Simulation summary

crystal  space group  case  functional  remark  formation energy [eV]
Ca2LaFeO6  R-3  neutral Ca-on-La antisite, 40-atom cell, from the pure elements  r2SCAN meta-GGA  not the ground state  2.99
RuRh7  #225  neutral oxygen interstitial (O_i), supercell of 32 atoms, under rhodium-rich conditions  GGA-PBEsol  -  1.13
Li2MgSi  #216  neutral magnesium antisite on the lithium site (Mg_Li) (next to 4 Li and 4 Si), 64 atoms per supercell, pure elements as reference  DFT-LDA  doubtful: it includes the strain energy of another functional's geometry  0.56
SiP2O7  #14  neutral oxygen self-interstitial (O_i), 40 atoms per supercell, pure elements as reference  r2SCAN meta-GGA  -  3.12
In2Ga2S3Se3  #8  neutral gallium self-interstitial (Ga_i), 30 atoms per supercell, pure elements as reference  r2SCAN+D3(BJ)  -  0.00
Mg2Sc2Cu  #139  neutral magnesium self-interstitial (Mg_i), 25 atoms per supercell, pure elements as reference  GGA-PBEsol  -  2.03
ZrAuZn4  #191  neutral zinc antisite on the zirconium site (Zn_Zr), 36 atoms per supercell, pure elements as reference  r2SCAN meta-GGA  -  2.09
TaNb2C3  #12  neutral niobium vacancy (V_Nb) (site 1 of 3), 36 atoms per supercell, pure elements as reference  GGA-PBEsol  -  4.72